Calculated properties

According to DFT-HSE06, the vacancy–N complex (V_O–N_O) in Si2N2O (space group Cmc21, orthorhombic) has a transition level above valence band (-1/-2) of 6.24 eV and a transition level below conduction band (-1/-2) of 0.36 eV.

At the r2SCAN with HSE06 band edges level, interstitial H in YInF6 (space group Fm-3m) shows a transition level above valence band (+1/-1) of 5.87 eV and a transition level below conduction band (+1/-1) of 2.42 eV.

At the DFT-HSE06 level, a Sn monovacancy in Zn2SnSe4 (space group I-4, tetragonal) (remark: further charges may be stable) shows a transition level above valence band (-1/-2) of 1.67 eV and a transition level below conduction band (-1/-2) of 0.10 eV.

According to DFT-HSE06, S on O's site next to Y on Hf's site in monoclinic HfO2 (space group P21/c) (remark: S_O–Y_Hf(+7) may not be converged; the host may rearrange around S_O–Y_Hf(+5); S_O–Y_Hf(+5) may not be converged; a level of S_O–Y_Hf may be missing) has a transition level above valence band (+7/+5) of 0.42 eV and a transition level below conduction band (+7/+5) of 5.27 eV.

According to DFT-HSE06, Dy incorporated on the Cu sublattice in Rb2CuTaSe4 (space group Fddd, orthorhombic) (remark: 4f levels left out) has a transition level above valence band (+2/+1) of 0.24 eV, a transition level below conduction band (+2/+1) of 2.66 eV, a transition level above valence band (+1/0) of 1.19 eV, a transition level below conduction band (+1/0) of 1.71 eV, a transition level above valence band (0/-1) of 2.56 eV and a transition level below conduction band (0/-1) of 0.35 eV.

At the DD-RSH-CAM level, N on the In site in InAlN2 (space group Pmc21, orthorhombic) shows a transition level above valence band (+2/+1) of 0.97 eV, a transition level below conduction band (+2/+1) of 1.92 eV, a transition level above valence band (+1/0) of 1.58 eV, a transition level below conduction band (+1/0) of 1.31 eV, a transition level above valence band (0/-1) of 2.30 eV and a transition level below conduction band (0/-1) of 0.59 eV.

At the DD-RSH-CAM level, an O monovacancy in TiSn9O20 (space group C2/m, monoclinic) (4i position, fractional coordinates 0.06, 0, 0.25) (remark: further charges may be stable) shows a transition level above valence band (+2/0) of 3.66 eV and a transition level below conduction band (+2/0) of 0.81 eV.

At the DFT-HSE06 level, La incorporated on the Ca sublattice in CaSc2S4 (space group Pnma, orthorhombic) shows a transition level above valence band (+1/0) of 2.24 eV and a transition level below conduction band (+1/0) of 0.03 eV.

At the DFT-r2SCAN level, Al on Si's site next to Ga on Si's site in alpha-quartz SiO2 (space group P3221) shows a transition level above valence band (0/-1) of 0.58 eV and a transition level above valence band (-1/-2) of 2.53 eV.

At the r2SCAN with HSE06 band edges level, a Ba monovacancy in BaMg3TiN4 (space group Cm, monoclinic) shows a transition level above valence band (-1/-2) of 0.91 eV and a transition level below conduction band (-1/-2) of 2.42 eV.

At the r2SCAN with HSE06 band edges level, interstitial Al in SrAl4O7 (space group C2/c) (remark: further charges may be stable) shows a transition level above valence band (+3/+1) of 3.59 eV and a transition level below conduction band (+3/+1) of 1.96 eV.

At the DFT-HSE06 level, the H interstitial in CaMgSe2 (space group R-3m, rhombohedral) shows a transition level above valence band (+1/-1) of 1.70 eV and a transition level below conduction band (+1/-1) of 1.67 eV.

According to DFT-r2SCAN, the vacancy–O complex (V_Al–O_N) in wurtzite AlN (space group P63mc, hexagonal) has a transition level above valence band (+1/0) of 0.51 eV, a transition level above valence band (0/-1) of 1.49 eV and a transition level above valence band (-1/-2) of 1.94 eV.

At the DD-RSH-CAM level, a Te monovacancy in HgGa4Sb4Te (space group R3m, rhombohedral) (remark: further charges may be stable) shows a transition level above valence band (+2/0) of 0.04 eV, a transition level below conduction band (+2/0) of 0.65 eV, a transition level above valence band (0/-1) of 0.55 eV, a transition level below conduction band (0/-1) of 0.14 eV, a transition level above valence band (-1/-2) of 0.57 eV and a transition level below conduction band (-1/-2) of 0.12 eV.

According to DD-RSH-CAM, Ni on Cu's site in chalcopyrite CuGaTe2 (space group I-42d) has a transition level above valence band (+1/0) of 0.81 eV and a transition level below conduction band (+1/0) of 0.93 eV.

At the r2SCAN with HSE06 band edges level, Zr incorporated on the Lu sublattice in LuNbO4 (space group P2/c, monoclinic) (remark: further charges may be stable) shows a transition level above valence band (+1/0) of 4.07 eV and a transition level below conduction band (+1/0) of 0.90 eV.